Computed values

4H-SiC, Al_Si center, 4H polytype, charge 0, spin 1/2, on the hexagonal site of Si, about C1 symmetry, nucleus: C with 3 Si at 1.85 to 1.86 Å and 1 Al at 1.99 Å, 3.23 Å from the atom with the most spin; DD-PBE0 on HSE06 geometries (remark: the cell is far too small for this state; sensitive to the k-mesh); isotropic ¹³C hyperfine coupling a 4.64 MHz; axial ¹³C hyperfine coupling b (A∥ = a + 2b) 7.36 MHz; net spin on the atom (in its Voronoi cell) 0.069 electrons